First-principles data

TiCl4 adsorbed on bare zinc-blende ZnS(110), non-dissociative adsorption, θ = 0.82 nm⁻² / r2SCAN+rVV10 / shortest bond from adsorbate Cl to surface Zn: 2.48 Å / shortest bond from adsorbate Ti to surface S: 2.43 Å / largest change in Ti-Cl bond length on adsorption: 0.229 Å
4H-SiC (P63mc), C on Si's site next to interstitial H, 4H polytype, charge 0, spin 1/2, on the hexagonal site of Si, about Cs symmetry, nucleus: H with 1 C at 1.09 Å, part of the defect, 1.65 Å from the atom with the most spin / hybrid DFT (HSE06) / principal ¹H hyperfine value (smallest in size): 16.9 MHz / principal ¹H hyperfine value (middle in size): -52.5 MHz / principal ¹H hyperfine value (largest in size): -52.7 MHz
gaseous IrCp(py)⁺, doublet, rearranged, cation of: (cyclopentadienyl)(pyridine)iridium / ωB97X-D3(BJ) / shortest Ir-C distance: 2.176 Å / Ir-N distance: 2.740 Å
rhodium metal (Fm-3m), randomly distributed substitutional Al on Rh sites, mean over directions with stationary atoms, 2.9 defects for every 100 sites of the host lattice / PBEsol + Kubo-Greenwood (remark: not checked against measurements) / residual resistivity: 9.6 μΩ cm / residual resistivity per defect concentration: 3.3 μΩ cm per % of sites
hydroxylated α-Al2O3(0001), with 15.3 bridging OH per nm², Cl atom (bonded to Zn; accepting an H bond from O; one of 2 alike) of intact adsorbed ZnCl2, coverage 0.73 per nm² / PBEsol ΔSCF on r2SCAN+rVV10 geometries (remark: its lab check passed, but had no case like this) / core-level Cl 2p3/2 binding energy (from the vacuum level of the adsorbate-free surface, calibrated to one measured line): 202.55 eV
(2×1) reconstruction of clean Si(001), band of the antisymmetric Si-H stretch of SiH2 bonded to C and Ge (one mode per cell) at the reacting site after the step SiH3CH3(g) → SiH2CH3* + H* (at neighbouring atoms of two dimers in one row (bare Si and bare Ge)), 2.4 nm² surface cell / DFT (PBEsol) (remark: not checked against measurements; the product may have lower forms) / infrared intensity (per cell, field normal to the surface): 1.7 km/mol
(Ca, Zr)-codoped w-GaN with Ca on 25% and Zr on 25% of cation sites, cell relaxed to zero stress, single Ga24Ca12Zr12N48 SQS, all units switched together via the layered hexagonal phase / r2SCAN+rVV10 / volume per cation site (at the transition state): 26.53 Å³ / c/a ratio (at the transition state): 1.305 / calculated band gap (at the transition state): 1.5 eV
cubic boron arsenide, Sn dopant on an As site (SnAs), defects of charge -1 at 1 × 10²⁰ cm⁻³, no scattering by free electrons or holes / HSE06 (partly with r2SCAN force constants) + T-matrix and Boltzmann transport (remark: the same calculation in r2SCAN missed its lab check on dopants that give free carriers) / mean phonon-defect scattering rate (1.5 THz): 0.12 ns⁻¹ / mean phonon-defect scattering rate (2 THz): 0.47 ns⁻¹ / mean phonon-defect scattering rate (3 THz): 6.1 ns⁻¹ / mean phonon-defect scattering rate (4 THz): 84 ns⁻¹ / mean phonon-defect scattering rate (6 THz): 43 ns⁻¹ / mean phonon-defect scattering rate (8 THz): 29 ns⁻¹
AlH(N,N′-dimethylacetamidinate) adsorbed on Al/Rh-terminated RhAl(110), Me-amd: N,N'-dimethylacetamidinate / optB88-vdW//rev-vdW-DF2 (remark: the same calculation in rev-vdW-DF2 missed its lab check) / formation energy (against Al(s), CH4(g), NH3(g) and H2(g)): 0.97 eV
(Mg, Si)-codoped w-GaN with Mg on 16.7% and Si on 16.7% of cation sites, (0001) film, biaxial strain ε = -2%, one quasi-random cation arrangement in a Ga32Mg8Si8N48 cell / DFT (r2SCAN) (remark: not checked against measurements) / electromechanical coupling kt²: 0.9 %
the gas-phase silylation WCl5 + SiHCl3 → W(SiCl3)Cl4 + HCl / ωB97X-D3(BJ) / W-Cl distance (reacting bond in the first reactant): 2.30 Å / W-Cl Mayer bond order (reacting bond in the first reactant): 1.10 / Hirshfeld charge on the W in the first reactant: 0.51 e / H-Si distance (reacting bond in the second reactant): 1.47 Å / H-Si Mayer bond order (reacting bond in the second reactant): 0.94
amorphous InGaZnO4 with a low mass density of 5.24 g cm⁻³, Ga atom (bonded to 4 O at 1.83 to 1.88 Å), pristine, quenched model 8 / DFT (r2SCAN) (remark: such values missed their lab check; a learned potential made the glass) / quadrupole coupling C_Q of ⁷¹Ga: 12.7 MHz / field-gradient asymmetry η: 0.28
amorphous HfO2 film surface with an areal OH density of 6.7/nm², reaction O-H* + HfI4 → O-HfI3* + HI at a full inhibitor layer of trimethoxy(propyl)silane (bound by Si(nPr)(OMe)3 + H* → SiC5H13O2* + CH4O; 2.5 per nm²), less one molecule per cell,, surface cell area 1.19 nm² / r2SCAN+rVV10 (remark: not checked against measurements; from a constrained structure, not a true saddle; one patch of a glass that a learned potential made; the constraint may raise the top; the true top may be higher) / transition-state energy (relative to the separated reactants): -0.20 eV / activation barrier (from the adsorbed state): 1.18 eV / shift of the transition-state energy by the inhibitor (inhibited less uninhibited surface, each at its best site): 1.94 eV
(Mg, Hf)-codoped w-AlN with Mg on 4.17% and Hf on 4.17% of cation sites, zero stress, one Al44Mg2Hf2N48 special quasirandom structure (SQS), single-domain / DFT (PBEsol) (remark: the same calculation in r2SCAN+rVV10 missed its lab check) / piezoelectric constant d33: 7.9 pm/V / piezoelectric constant d31: -3.2 pm/V / piezoelectric constant d15: -3.2 pm/V / piezoelectric constant d33,f of a clamped film (along c): 5.67 pm/V
SiH(CH3)3 + HI → SiI(CH3)3 + H2 (gas-phase protonolysis) / ωB97X-D3(BJ) / Si-H distance (reacting bond in the first reactant): 1.49 Å / Si-H Mayer bond order (reacting bond in the first reactant): 0.94 / Hirshfeld charge on the Si in the first reactant: 0.36 e / H-I distance (reacting bond in the second reactant): 1.61 Å / H-I Mayer bond order (reacting bond in the second reactant): 0.99
L12 GaPt3, r2SCAN-optimized geometry / HSE06 + Boltzmann transport with a constant mean free path (remark: not checked against measurements; the lattice has imaginary phonons at 295 K in one or more functionals) / transverse orbital magnetoresistance Δρ/ρ (averaged over three axes, with field times mean free path at 100 T nm): 0.71 % / transverse orbital magnetoresistance Δρ/ρ (averaged over three axes, with field times mean free path at 1000 T nm): 30 % / longitudinal orbital magnetoresistance Δρ/ρ (averaged over three axes, with field times mean free path at 100 T nm): 0.54 % / longitudinal orbital magnetoresistance Δρ/ρ (averaged over three axes, with field times mean free path at 1000 T nm): 25 %
nonpolar orthorhombic Pbcn polymorph of HfO2 at an Al cation fraction of 18.8% and a compensating O-vacancy site fraction of 4.69%, zero stress, one Hf26Al6O61 special quasirandom structure (SQS) / DFT (r2SCAN) (remark: not checked against measurements) / shortest edge of the pseudocubic cell: 4.843 Å / middle edge of the pseudocubic cell: 5.147 Å / longest edge of the pseudocubic cell: 5.647 Å
amorphous InGaZnO_x (In/Ga/Zn molar ratio 1/1/2), Ga atom (bonded to 4 O; 3.20 Å from the defect) at interstitial H (charge -1; as a hydroxyl; nearest metals Zn at 2.4 Å, Ga at 2.6 Å, Ga at 2.7 Å, Zn at 3.0 Å and Ga at 3.0 Å) / LAK on r2SCAN geometries (remark: such values missed their lab check; a learned potential made the glass; metals trap two of the electrons, and in HSE06 such forms are almost never as stable as charge +1) / quadrupole coupling C_Q of ⁷¹Ga: 14.3 MHz
clean monoclinic ZrO2(-111) slab, C atom (in C2H6N; bonded to 3 H and N; C-N 1.43 Å) of reacted Zr(NMe2)4 (split into C6H18N3Zr (on O and Zr) and C2H6N (on Zr)), surface coverage 0.75 nm⁻² / PBEsol ΔSCF on r2SCAN+rVV10 geometries (remark: not checked against measurements; other products may be lower) / core-level C 1s binding-energy shift (relative to C bonded to 3 H and N in gaseous Zr(NMe2)4): -0.61 eV
bare AlN(10-10), etch step *NH + HCl(g) → Cl (on 1 Al) + *NH-H (HCl splitting its H-Cl bond; once the site has reacted with 1 HCl), 0.93 nm² cell / HSE06-D3(BJ)//r2SCAN+rVV10 (remark: not checked against measurements) / activation barrier (from the adsorbed state): 0.25 eV / transition-state energy (relative to the separated reactants): -0.38 eV / reverse barrier: 1.99 eV
amorphous In-Ga oxide (In:Ga = 1:1), O atom (neighbours In at 2.16 Å (which has 6 O), In at 2.16 Å (6 O), In at 2.22 Å (5 O), In at 2.32 Å (4 O); 3.7 Å from the defect) at an O vacancy (charge 0; the missing O was bonded to 4 In; nearest metals In at 1.7 Å, In at 2.1 Å, In at 2.5 Å, In at 2.6 Å and Ga at 3.8 Å) / DFT (r2SCAN) (remark: such values missed their lab check; a learned potential made the glass; includes a lasting rearrangement of the glass) / quadrupole coupling C_Q of ¹⁷O: 1.58 MHz / field-gradient asymmetry η: 0.69
otherwise H-covered Si(001)-2×1, reaction SiHCl(g) → SiHCl* (addition to dangling bonds; the Si atom bridges the two sites) at the two atoms of one dimer (bare Ge and bare Ge), 2.36 nm² cell / RPBE//r2SCAN+rVV10 (remark: r2SCAN+rVV10 missed its lab check on barriers; a barrierless path may exist; other bonds change too) / reverse barrier: 0.06 eV
GaN (P63mc) with Te on 2.08% of the N sites (9.2×10²⁰ cm⁻³), periodic array of neutral dopants, at the undoped r2SCAN lattice, no spin-orbit coupling / TASK on r2SCAN geometries (remark: not checked against measurements) / shift of the valence band edge on doping (aligned at the host's cores): 0.092 eV / spectral weight kept by the valence band edge: 81 % / share of the valence band edge on Te: 11 % / shift of the conduction band edge on doping (aligned at the host's cores): -0.058 eV / spectral weight kept by the conduction band edge: 94 % / share of the conduction band edge on Te: 0.5 %
the aqueous reaction H3PO4 + GeH(OH)(GeH3)2 → H2O + P(O)(OH)2(OGeH(GeH3)2), undissociated molecules at 1 mol/L in pure water, no explicit solvent / ωB97M-V/C-PCM//B3LYP-D4 (remark: checked against only a few measurements) / Gibbs energy of reaction at 25 °C: -3.6 kJ/mol